Formula & Case & Method & Remark & Result \\
\hline
zincblende silicon carbide & point defect $\mathrm{Cd_{Si}}$, charge +1, 3 unpaired electrons & HSE06 & from a small supercell, whose images affect the defect strongly & on-site force constant of Cd (softest direction) 12.4 eV/Å²; on-site force constant of Cd (intermediate direction) 12.8 eV/Å²; on-site force constant of Cd (stiffest direction) 12.8 eV/Å² \\
rocksalt magnesia & point defect $\mathrm{Cd_{Mg}}$, neutral & GGA-PBEsol & - & on-site force constant of Cd (in any direction) 14.8 eV/Å² \\